Q: What does HSE06 hybrid DFT give for K3BO3 (P63/m)?
A: The theoretical energy band gap is 2.62 eV.

Task: estimate the DD-RSH-CAM result for MgGeAs2 (Pna21).
Answer: theoretical energy band gap 1.67 eV

Experimentally, unstrained NiWO4 (wolframite, P2/c) has a band gap of 2.97 eV.
Q: What does B1WC give for wolframite NiWO4 (+0.75% biaxial strain in the (010) plane) (remark: not the ground state)?
A: The theoretical energy band gap is 2.96 eV.

Task: estimate the HSE06 hybrid DFT result for AuZn5 (P-62m) (-1.5% biaxial strain in the (0001) plane).
Answer: theoretical energy band gap 0.00 eV

Q: What does HSE06 hybrid DFT give for hexagonal Mg3BN3?
A: The theoretical energy band gap is 2.60 eV.

Q: What does HSE06 hybrid DFT give for HfSnO4 (I-4m2) (+1.6% biaxial strain in the (110) plane, other dimensions held)?
A: The theoretical energy band gap is 4.64 eV.

Task: estimate the HSE12s result for Sn3Ge2C (I-4m2) (+1% uniaxial strain along [001]).
Answer: theoretical energy band gap 0.00 eV

Q: What does r²SCAN-L give for VAg (P4/nmm) (at 16 GPa)?
A: The theoretical energy band gap is 0.00 eV.